{"compound": "amorphous InGaZnO4 of low density (5.24 g/cm³)", "system": "O atom (bonded to 1 In and 3 Zn; to 2 In and 2 Zn without the defect; 2.95 Å from the defect) at interstitial H (charge -1; as H on metal; nearest metals Zn at 1.7 Å, Zn at 1.8 Å, Ga at 3.3 Å, In at 3.5 Å and In at 3.6 Å)", "method": "LAK on r2SCAN geometries", "remark": "such values missed their lab check; a learned potential made the glass; usually not the lowest form at this charge; includes a lasting rearrangement of the glass", "NQCC C_Q for ¹⁷O [MHz]": 2.92}
{"compound": "Sr-doped antipolar orthorhombic Pbca HfO₂ with 3.12% Sr on the cation sites and 1.56% charge-compensating O vacancies on the O sites", "system": "epitaxial constraint: polar phase (001), biaxial strain +3%, orientation of lowest energy for this phase, 1 SQS, Hf₃₁SrO₆₃", "method": "PBEsol", "remark": "not checked against measurements", "ΔE relative to the polar Pca2_1 film [meV per formula unit]": -35.7}
{"compound": "methylated amorphous SiO₂ with 2.8 Si-CH₃/nm² and 1.4 OH/nm² (model of SiOCH)", "system": "reaction O-H* + RuCp2 → O-Ru(C5H5)* + CpH (RuCp2 = bis(cyclopentadienyl)ruthenium) at a full inhibitor layer of butylphosphonic acid (bound by BuPO3H2 + OH* → PC4H10O3* + H2O; 0.7 per nm²), 10 Pa gas pressure, 1.45 nm² cell", "method": "transition-state theory on ωB97M-V//r2SCAN+rVV10", "remark": "not checked against measurements; one patch of a glass that a learned potential made; the slab may have a lower form; with estimated vibrations", "log10(r_net / s⁻¹) per site at 150 °C, competing reactions neglected": -26.5, "log10(r_net / s⁻¹) per site at 250 °C, competing reactions neglected": -20.7, "log10(r_net / s⁻¹) per site at 350 °C, competing reactions neglected": -17.2}
{"compound": "thermal-mode ALD of NiSi, step 1 NiCl₂, step 2 SiH₃CH₃, on the NiSi(111) growth surface with both Ni and Si in the terminating layer", "system": "doses: 10 Pa for 2 s then 100 Pa for 10 s, with 5 s purges", "method": "a mean-field microkinetic model on RPBE//rev-vdW-DF2 (worse than guessing on published processes)", "remark": "this model missed its lab check; growth from the precursor alone may be false; saturation is unsure, as dense layers rebuild the surface; no growth of NiSi, with solid C favoured; that may be false, as this functional puts deposition too far uphill; not yet steady", "net Ni GPC at 200 °C [atoms/nm²]": 0.031, "net Si GPC at 200 °C [atoms/nm²]": 0.00}
{"compound": "Mg-doped polar orthorhombic ZrO₂ (Pca2₁) with Mg on 6.25% of cation sites and charge-compensating vacancies on 3.12% of O sites", "system": "fully relaxed, one Zr₃₀Mg₂O₆₂ special quasirandom structure (SQS), single-domain, x_1 along the long axis and x_3 along P, with P referenced to fluorite", "method": "HSE06", "remark": "not checked against measurements", "elastic stiffness constant C11 [GPa]": 310, "elastic stiffness constant C22 [GPa]": 383, "elastic stiffness constant C33 [GPa]": 389, "elastic stiffness constant C23 [GPa]": 128, "elastic stiffness constant C13 [GPa]": 88, "elastic stiffness constant C12 [GPa]": 122}
{"compound": "acac* + H₂O* → Hacac* + OH* on Rh(111)", "system": "Hacac: acetylacetone (enol), acac: acetylacetonate", "method": "harmonic transition-state theory on rev-vdW-DF2", "remark": "this method missed its lab check on barriers; the saddle is mainly another motion than the bond's breaking", "log10(kf/s⁻¹) at 200 °C, per site at unit coverages": 8.1, "log10(kf/s⁻¹) at 300 °C, per site at unit coverages": 8.5, "log10(kf/s⁻¹) at 400 °C, per site at unit coverages": 8.8, "base-10 logarithm of the per-site reverse rate constant in s⁻¹ at 300 °C and unit coverages": 10.9}
{"compound": "MoSi₂", "space_group": "I4/mmm, #139", "system": "substrate-free layer, 3.13 nm thick, parallel to the (001) plane, 24 atomic planes, Si termination top and bottom, bulk-truncated d12(Si–Mo) = 1.29 Å, 300 K, I ∥ [110]", "method": "PBEsol + non-self-consistent spin-orbit coupling on rescaled r2SCAN geometries", "remark": "not checked against measurements", "conductance per unit width in the ballistic limit (Fermi energy shifted by -0.2 eV) [G₀/nm]": 7.72, "conductance per unit width in the ballistic limit (Fermi energy shifted by -0.1 eV) [G₀/nm]": 6.19, "conductance per unit width in the ballistic limit (Fermi energy shifted by +0.1 eV) [G₀/nm]": 8.75, "conductance per unit width in the ballistic limit (Fermi energy shifted by +0.2 eV) [G₀/nm]": 9.91}
{"compound": "single Ir atom on freestanding graphene with a divacancy reconstructed into three pentagons and three heptagons", "method": "r2SCAN+rVV10", "remark": "not checked against measurements", "cross-layer diffusion barrier starting at the landing site [eV]": 1.80}
{"compound": "unimolecular decomposition TiI⁻ → Ti⁻ + I in vacuum", "method": "ωB97M-V//ωB97X-D3(BJ)", "remark": "not checked against measurements; includes a large, rough spin-orbit shift", "dissociation energy D_0 [eV]": 4.10}
{"compound": "amorphous HfO2 with 6.7 OH per nm²", "system": "bis(ethylcyclopentadienyl)ruthenium adsorbed on a full inhibitor layer of ethanol (bound by EtOH + OH* → C2H5O* + H2O; 5.9 per nm²), less one molecule per cell,, 1.19 nm² cell", "method": "transition-state theory on HSE06-D3(BJ)//r2SCAN+rVV10", "remark": "not checked against measurements; one patch of a glass that a learned potential made; with estimated vibrations", "Arrhenius activation energy Ea,des for desorption of the intact molecule, T = 250 °C [eV]": 0.86, "log10[k_des,mol (s⁻¹)] at 150 °C": 7.9, "log10[k_des,mol (s⁻¹)] at 250 °C": 9.9, "log10[k_des,mol (s⁻¹)] at 350 °C": 11.2}
{"compound": "gaseous Ga(SH)", "system": "name: (sulfanyl)gallium", "method": "ωB97M-V without VV10//ωB97X-D3(BJ)", "remark": "not checked against measurements", "static electronic polarizability (αxx + αyy + αzz)/3 [Å^3]": 8.90}
{"compound": "wurtzite GaN", "space_group": "P63mc", "system": "Y on Ga's site, neutral, 1e20 defects/cm³", "method": "r2SCAN + T-matrix and Boltzmann transport", "remark": "this method missed its lab check", "average phonon-defect scattering rate at 1 THz [ns⁻¹]": 0.19, "average phonon-defect scattering rate at 1.5 THz [ns⁻¹]": 1.1, "average phonon-defect scattering rate at 2 THz [ns⁻¹]": 4.8, "average phonon-defect scattering rate at 3 THz [ns⁻¹]": 92, "average phonon-defect scattering rate at 4 THz [ns⁻¹]": 85, "average phonon-defect scattering rate at 6 THz [ns⁻¹]": 27}
{"compound": "an isolated pair of neutral Xe and Au atoms", "system": "lowest electronic state found, classical scattering by the repulsive part of the potential, by centre-of-mass energy", "method": "scalar-relativistic MP2", "remark": "not checked against measurements; less sure, as one determinant describes the pair poorly", "transport cross section at 1000 eV [Å²]": 2.31, "transport cross section at 3000 eV [Å²]": 1.29}
{"compound": "gas-phase reaction AlH2(CH3O) → AlH3 + HCHO", "method": "transition-state theory on ωB97M-V//PBE0-D3(BJ) with Lindemann falloff", "remark": "this method missed its lab check on main-group rates; the saddle lies below the separated products", "log10 of the pressure-dependent rate constant in s⁻¹ at 300 °C and 100 Pa of N₂": -4.6}
{"compound": "Cu₂MgLa", "space_group": "P6₃/mmc, #194", "system": "r2SCAN-relaxed structure", "method": "r2SCAN + Boltzmann transport with a constant mean free path", "remark": "not checked against measurements", "orbital MR (B ⊥ I, Bλ = 100 T nm, three-axis average) [%]": 1.1, "orbital MR (B ⊥ I, Bλ = 1000 T nm, three-axis average) [%]": 30, "orbital Δρ/ρ (B ∥ I, three-axis average, Bℓ = 100 T nm) [%]": 0.47, "orbital Δρ/ρ (B ∥ I, three-axis average, Bℓ = 1000 T nm) [%]": 11}
{"compound": "amorphous phase of In-Ga-Zn-O with 2:1:3 cation stoichiometry", "system": "Ga atom (neighbours O at 1.83, 1.84, 1.86 and 1.87 Å; nearest metal Zn at 2.84 Å), melt-quench model no. 2, without defects", "method": "r2SCAN", "remark": "not checked against measurements; a learned potential made the glass", "initial-state Ga 1s core-level binding energy shift relative to the Ga average in the defect-free film [eV]": 0.15}